Calculated properties

compound, space group, theory, phonon free energy Fph(50 K) [meV per atom], phonon free energy Fph(100 K) [meV per atom], phonon free energy Fph(200 K) [meV per atom], phonon free energy Fph(298 K) [meV per atom], phonon free energy Fph(600 K) [meV per atom], phonon free energy Fph(1000 K) [meV per atom]
trigonal Ba₃MgIr₂O₉, P3̄m1, r2SCAN, 56, 54, 43, 23, -75, -262
monoclinic BaCo₂(PO₄)₂, P2₁/c, r2SCAN+U, 81, 79, 68, 50, -38, -207
orthorhombic Rb₂CuCl₄, Cmce, r2SCAN+rVV10, 23, 17, -9, -47, -205, -475
monoclinic SiC₂N₆H₁₂F₆, C2/m, r2SCAN+rVV10, 202, 201, 194, 184, 128, 16
gamma-SeO2, Pmc21, r2SCAN+rVV10, 67, 64, 52, 32, -65, -248
cubic Rb₂B₁₂H₁₂, Fm3̄, r2SCAN, 181, 179, 174, 166, 120, 21
orthorhombic Y₂BeO₄, Pnma, r2SCAN, 75, 73, 66, 51, -28, -188
orthorhombic YBO₂Te, Cmc2₁, r2SCAN, 82, 79, 66, 44, -55, -238
orthorhombic IrAsS, Pca2₁, r2SCAN, 46, 45, 33, 12, -91, -287
orthorhombic Zr₃CN₂, Immm, r2SCAN, 64, 63, 55, 40, -43, -210
monoclinic Mg₂ZnTe₃, Cc, r2SCAN+rVV10, 27, 21, -4, -39, -190, -450
orthorhombic Li₃AlSiO₅, Pna2₁, r2SCAN, 90, 89, 85, 75, 12, -123
tetragonal Zn₃Mn₉O₁₆, P4̄m2, r2SCAN+U, 67, 66, 58, 43, -38, -202
orthorhombic Hf₃Ni₂Si₃, Cmcm, r2SCAN, 41, 39, 24, -1, -117, -330
cubic Tb₂Ti₂O₇, Fd3̄m, r2SCAN, 62, 60, 49, 30, -65, -246
orthorhombic LaPdGe₂, Cmcm, r2SCAN, 24, 18, -5, -40, -192, -453